At the PET-MAD-S 1.6 (machine-learned potential) level, La(Y) in B6 Y1 in Pm-3m (1 in 8) shows a substitution energy E_sub of -0.97 eV.

According to DFT-PBE, Se(Sb) in As2 Ga2 In1 Sb1 in P3m1 (1 in 4) (remark: doubtful: it includes the strain energy of another functional's geometry) has a substitution energy E_sub of -0.30 eV.